Formula & Symmetry & Theory & Remark & Result & lab value \\
\hline
PtNi2Si4 & R-3m & GFN1-xTB (tight binding) & - & bulk modulus B$_0$ 85 GPa & - \\
α-magnesium sesquicarbide & - & DFT-r2SCAN & without LO-TO splitting & highest phonon wavenumber at q = 0 (without LO–TO splitting) 1753 cm^-1 & - \\
rhombohedral Cs$_3$SbS$_3$ & R3m & DFT (LDA) & - & m$_h$* (harmonic average over directions) 2.360 m0 & - \\
Co2Mn3O8 & P63mc & DFT-PBEsol & not the ground state & density 5.600 g/cm3; mean NN distance 1.871 Å; unit-cell parameter a 5.632 Å; cell parameter along the c axis 8.864 Å; average nearest-neighbor distance around Co (CN = 4) 1.888 Å & Co2Mn3O8 (orthorhombic, Pmn21): density = 5.13 g/cm³ \\